Calculated properties

Calculations on the reaction O-H* + O-Mg(EtCp)* → (O)2Mg* + EtCpH (later ligand exchange; following O-H* + Mg(EtCp)2 → O-Mg(EtCp)* + EtCpH; the grafted Mg is bonded to one O and two OH of the surface) on hydroxylated MgO(111), with 13.1 bridging OH per nm² (0.91 nm² cell) with r²SCAN+rVV10 yield an E_HOMO − E_vac of the slab before the reaction step of -5.17 eV, a pre-reaction slab LUMO (vs. vacuum) of -2.21 eV, a highest occupied level of the slab relative to the vacuum level after the reaction and removal of any gaseous product of -3.78 eV and a slab LUMO energy relative to vacuum after the reaction step (any gaseous product removed) of -0.99 eV.
With r²SCAN on r²SCAN+rVV10 geometries, we obtain for a surface Ir atom (bonded to 9 Ir, and to C of the adsorbate; 1.1 Å below the adsorbate-free surface's top heavy atom) beside intact adsorbed CoCp(CO)2 on Ir(111), with a quarter layer of O in fcc hollows (2×2) (coverage 0.98 per nm²) (remark: at best metastable, as a reacted form is lower; a bond of the surface opens) a ground-state partial charge on Ir from Bader analysis of 0.05 e.
Calculations on WC (tungsten monocarbide) [P-6m2, No. 187] (WC-type structure, in shear on (11-22) along [11-2-3], other stresses relaxed) with r2SCAN yield a normal strain εn across the shear plane at γ = 21% of 4.7 %, a normal strain εn across the shear plane at γ = 24.5% of 6.3 %, a normal strain εn across the shear plane at γ = 28% of 8.4 %, a normal strain εn across the shear plane at γ = 29.8% of 9.6 % and a normal strain εn across the shear plane at γ = 31.5% of 11.4 %.
Calculations on an N atom (bonded to 2 Si at 1.73 to 1.74 Å and 1 Ga at 1.88 Å; 2.9 Å from the defect's centre; 1.1 Å into the amorphous Si3N4 from the interface at the Ga face (0001) of GaN) at an N dangling bond (backed by two Si and one Ga) (charge -1; 1.3 Å into the amorphous Si3N4 from the interface at the Ga face (0001) of GaN) in a stack of Si₃N₄ on polar GaN surfaces with HSE06 ΔSCF (remark: atoms' shifts narrowly missed their lab check; one small model of the interface) yield a N 1s CLS vs. the same atom with the defect absent of -0.57 eV.
Calculations on a nearest-neighbor La_{Hf}–Hᵢ pair in zircon-type hafnium orthosilicate (charge +1, spin 1/2, about C1 symmetry, nucleus: H with 1 O at 0.99 Å and 1 La at 2.64 Å, part of the defect, 6.73 Å from the atom with the most spin) with r²SCAN on HSE06 geometries (remark: the defect's images may have set the spin's place) yield a ¹H isotropic hyperfine coupling constant of 0.02 MHz, an axial component b of the ¹H hyperfine tensor (with A∥ = a + 2b) of 0.28 MHz and a N↑ − N↓ in the atom's Voronoi cell of 0.000 electrons.
Calculations on an Au_{Y} center in yttrium aluminum garnet (Y₃Al₅O₁₂) with G0W0@r²SCAN + r²SCAN relaxation energies (remark: spin-orbit coupling matters here, and is left out; less sure for a partly filled d or f shell; the host's gap may be too narrow; not converged with the cell's size; not checked against measurements) yield an acceptor ionization energy (0/-1) of 2.83 eV and an ε(-1/-2) − Ev of 4.13 eV.
With HSE06 on r²SCAN+rVV10 geometries, we obtain for O-deficient, Sc-doped monoclinic Hf₀.₇₅Zr₀.₂₅O₂ (P21/c), 12.5% of cation sites holding Sc and 3.12% of O sites empty for charge neutrality (stress-free, one quasi-random Hf21Zr7Sc4O62 cell) (remark: not checked against measurements) an energy of the highest filled state with respect to the polar Pca2_1 phase's, with the anions as the alignment reference of 0.05 eV and a conduction band minimum relative to that of the polar Pca21 phase (aligned at the anions) of -0.25 eV.
With r²SCAN with semicore states, we obtain for an O atom (bonded to 4 In at 2.15 to 2.35 Å) in amorphous In-Ga oxide (In:Ga = 3:1) (defect-free, quenched sample 5) (remark: such values missed their lab check; a learned potential made the glass) a ¹⁷O QCC (C_Q) of 1.94 MHz.
With HSE06, we obtain for a nearest-neighbor O_{C}–Ti_{Si} pair in 4H-carborundum (4H polytype, charge -1, spin 1/2, on the hexagonal site of C and the quasi-cubic site of Si, about Cs symmetry, nucleus: Si with 4 C at 1.84 to 1.91 Å, 3.34 Å from the atom with the most spin, mean of 2 alike) (remark: the isotropic part lacks core polarization) a smallest-magnitude principal value of the ²⁹Si hyperfine tensor of -15.2 MHz, an intermediate-magnitude principal value of the ²⁹Si hyperfine tensor of -15.5 MHz and a largest-magnitude principal component of A(²⁹Si) of -17.1 MHz.
With PW6B95-D3(BJ)//ωB97X-D3(BJ), we obtain for the precursor complex for gas-phase conversion of MoO₂Br₂ and Si(NH₂)₄ into MoO₂(NH₂)Br and SiBr(NH₂)₃ (singlet; second reactant: a molecular model of an amino group; surface modeled: silicon nitride) (remark: not checked against measurements) a H(298 K) − ΣH(free reactants, 298 K) of -106.7 kJ mol⁻¹.
Calculations on anion-site As-doped (2.08%) layered hexagonal Al₀.₇₅Sc₀.₂₅N, constrained flat (stress-free, one quasi-random Al36Sc12N47As cell) with PBEsol (remark: not checked against measurements) yield a total energy relative to the wurtzite structure of 124.8 meV per formula unit.
With HSE06 on r²SCAN+rVV10 geometries, we obtain for AlN:Mg,Mo (37.5 and 12.5 cat%, respectively), layered hexagonal structure with the layers fixed flat (stress-free, one quasi-random Al24Mg18Mo6N48 cell) (remark: not checked against measurements; an electronic state is unsure; a structure has almost no gap, so the k-mesh may be too coarse; a structure wasn't relaxed in its final electronic state; sensitive to the k-mesh or electronic state) a total energy relative to the wurtzite structure of 27.6 meV per formula unit.
Calculations on the reaction Hf(N(CH3)2)3(NH2)(Cp)* → Hf(N(CH3)2)3Cp(NH)* + H* on Hf/N-terminated HfN(100) with harmonic transition-state theory on r²SCAN+rVV10//rev-vdW-DF2 (remark: the same calculation in rev-vdW-DF2 missed its lab check on barriers; only an estimate, as no saddle converged) yield a decadic logarithm of the forward rate coefficient in s⁻¹ at 200 °C of 2.7, a decadic logarithm of the forward rate coefficient in s⁻¹ at 300 °C of 4.4, a decadic logarithm of the forward rate coefficient in s⁻¹ at 400 °C of 5.7 and a base-10 logarithm of the per-site reverse rate constant in s⁻¹ at 300 °C and unit coverages of -6.5.
Calculations on an O atom (neighbours Ga at 1.87 Å (which has 4 O), Ga at 1.90 Å (3 O), Zn at 2.05 Å (4 O); 2.06 Å from the defect) at an O vacancy (charge 0; the missing O was bonded to 2 Ga and 1 Zn; nearest metals Ga at 1.4 Å, Zn at 1.9 Å, Ga at 2.0 Å, Ga at 3.3 Å and Ga at 3.4 Å) in amorphous Ga-Zn oxide (Ga:Zn = 1:1) with LAK with a full core hole on r²SCAN geometries (remark: such values missed their lab check; a learned potential made the glass) yield a ΔE_onset (O K-edge XAS, relative to the same atom without the defect) of -0.68 eV and an O K-edge NEXAFS centroid shift referenced to the same atom without the defect of -0.40 eV.
With DD-PBE0 on HSE06 geometries, we obtain for a nearest-neighbor Si_{Hf}–Sr_{Hf} pair in ordered Hf₀.₅Zr₀.₅O₂ [Pc, No. 7] (polar orthorhombic phase, Hf and Zr in alternate (001) planes, charge -1, spin 1/2, about C1 symmetry, nucleus: Si with 4 O at 1.66 to 1.68 Å, part of the defect, 3.02 Å from the atom with the most spin) (remark: this charge is never the stable one) a N↑ − N↓ in the atom's Voronoi cell of -0.002 electrons.
With RPBE, we obtain for an isolated Cl adatom on Rh(100) (remark: not checked against measurements) an atomic adsorption energy with respect to the isolated atom (negative means binding) of -3.200 eV.
Calculations on Lu on Hf's site next to Nb on Hf's site in monoclinic HfO2 [P21/c] (in its lowest form at each charge) with HSEsol (remark: not checked against measurements) yield a P_min (q = 0), lowest principal value of the elastic dipole tensor Pij (P > 0 for expansion) of -0.8 eV, a P2 (q = 0), elastic dipole tensor eigenvalue with P1 ≤ P2 ≤ P3 (positive for expansion) of 1.2 eV and a highest principal component of the elastic dipole tensor, P_max (charge state 0, positive for expansion of the host) of 3.5 eV.
With HSE06, we obtain for polar o-phase HfO₂ (Pca21, No. 29) with Se at an anion-site fraction of 3.12% (stress-free, Hf32O62Se2 cell) (remark: not checked against measurements) a bulk modulus (Voigt–Reuss–Hill average) of 205 GPa and a GH of 101 GPa.
Calculations on the reaction MoH2Cp2* → MoH2(cyclo[CCHCHCHCH])(Cp)* + H* on Mo(321) precovered with 1.8 (Cp) per nm² (1.67 nm² cell) with optB88-vdW//rev-vdW-DF2 (remark: the same calculation in rev-vdW-DF2 missed its lab check on clean surfaces' barriers; an adsorbate's ring lies on the surface, and has nearly left its metal; an adsorbed state may be short-lived; it may split as it lands) yield a barrier height from the adsorbed reactant to the transition state of 0.69 eV.
With HSE06, we obtain for V_O–2H complex near the interface of a-HfO₂ on a-InGaZnO₄ (2.0 Å into the amorphous InGaZnO4 from interface 2) (remark: one site in one model; shallow levels aren't counted; the passivant doesn't stay bonded at the defect) a stable charge state q for any EF in the a-InGaZnO₄ gap of 4 e.
With r²SCAN+rVV10, we obtain for the band of the scissor of NH2 bonded to Al (mixed with the scissor of NH2 bonded to Hf; 4 modes per cell) at the reacting site before the step N-H* + N-Hf(NH2)3* → (N)2Hf(NH2)2* + NH3 (earlier: HfCl4 binds at N-H and loses Cl as HCl, then NH3 replaces the grafted group's Cl with NH2, releasing HCl (three times)) on AlN(10-10), with one NH2 on each top Al and one H on each top N (0.9 nm² cell) a proportion of the band due to the named motion of 75 %.
With r²SCAN+rVV10, we obtain for the reaction I* + H* → HI(g) (recombinative desorption) at two bonded surface atoms (Ge-I and Ge-H) on otherwise H-covered Ge(110) (1.36 nm² cell) a R(I-H) in the transition-state geometry, new bond of 1.67 Å, a d(Ge–H) at the TS (bond cleaved) of 2.55 Å, a d(Ge–I) at the TS (bond cleaved) of 2.96 Å and a lower bound on the imaginary mode frequency at the first-order saddle point of 89 cm^-1.
Calculations on an As_{Se} center in ordered Mg₀.₅Zn₀.₅Se [P-4m2, No. 115] (an ordered alloy) with r²SCAN+rVV10 with HSE06 band edges (remark: the host's gap may be too narrow; this method missed its lab check) yield an acceptor ionization energy (0/-1) of 1.23 eV and an Ec − ε(0/-1) of 1.71 eV.
With LAK with a full core hole on r²SCAN geometries, we obtain for an O atom (neighbours Zn at 1.94 Å (which has 4 O), Zn at 2.06 Å (4 O), In at 2.15 Å (5 O), In at 2.21 Å (5 O)) in amorphous In-Ga-Zn oxide (In:Ga:Zn = 4:2:3) (defect-free, quenched sample 5, 1 eV broadening, energy scale calibrated to ZnO's measured peak) (remark: such values missed their lab check; a learned potential made the glass) a 5th peak energy in O K-XANES (of 5 peaks) of 546.3 eV.
With PBEsol on r²SCAN geometries, we obtain for a Cuᵢ center in IrSi (iridium monosilicide) [Pnma, No. 62] (remark: not checked against measurements) a heat of solution of Cu from bulk copper of 1.59 eV.
Calculations on CH₃OH adsorbed on Ru(0001) already carrying 2.0 CH₂CHCHCH₂ adsorbates per square nanometre (1.02 nm² cell) with RPBE//rev-vdW-DF2 (remark: the same calculation in rev-vdW-DF2 missed its lab check on clean surfaces) yield an E_ads (negative if bound) of 0.16 eV.
With PBE0-D3(BJ)//ωB97X-D3(BJ), we obtain for BH(CH₃)₂ + SiH₄ → BH₂CH₃ + SiH₃CH₃ (gas-phase ligand exchange) (remark: not checked against measurements) an enthalpy of activation at 298 K (singlet pathway, from separated reactants) of 75.9 kJ mol⁻¹.
Calculations on a Ga atom (bonded to 5 O; 2.86 Å from the defect) at an O vacancy (charge 0; the missing O was bonded to 2 In and 2 Ga; nearest metals In at 1.7 Å, Ga at 1.7 Å, In at 2.1 Å, Ga at 2.9 Å and Ga at 3.6 Å) in amorphous InGaO_x (In/Ga = 2/1) with HSE06 on r²SCAN geometries (remark: such values missed their lab check; a learned potential made the glass; includes a lasting rearrangement of the glass) yield a ⁷¹Ga NMR quadrupolar coupling parameter C_Q of -21.4 MHz.
Calculations on the etch step CH3F(g) → CH3 (on 1 O) + F (on 3 Y) (CH3F breaking its C-F bond) on clean bixbyite-type Y₂O₃(111) (1.94 nm² cell) with HSE06-D3(BJ)//r²SCAN+rVV10 (remark: not checked against measurements) yield an energy barrier from the adsorbed reactants to the transition state of 1.79 eV, a ΔETS vs. isolated reactants of 1.08 eV and a reverse activation energy of 4.00 eV.
With B3LYP-D4/C-PCM, we obtain for the H₂O₂-induced oxidation in water of the Si–Ge linkage in a Si(GeH₃)(OH)₂–GeH₃ cluster representing SiGe (4 further explicit waters, etchant at 1 mol/L, multistep oxidation) (remark: this method missed its lab check; ωB97M-V's barriers for Ge and SiGe are far above those from measured etch rates) a free energy rise between the two structures that determine the ωB97M-V barrier (25 °C) of 68.0 kJ mol⁻¹.
With ωB97M-V/SMD//B3LYP-D4, we obtain for aqueous Si-N scission with H₂PO₄⁻ as the etching species (Si(CH₃)₂(NH₂)-NHSiH₃ cluster for SiCN) (3 further explicit waters, etchant at 1 mol/L, associative path) (remark: this method missed its lab check) an electronic energy of the post-reaction complex with respect to the separated reactants of -80.8 kJ mol⁻¹.
With r2SCAN, we obtain for one additional B atom incorporated in an amorphous Al₆₀Ti₄₀ matrix (mean over cells) (remark: not checked against measurements; a site's energy may be too low, if the glass itself settled; a most stable site has a host atom moved to another place, and a lower one may have been missed; a learned potential made the glass) a zero-point correction to the activation energy of diffusion of -0.01 eV.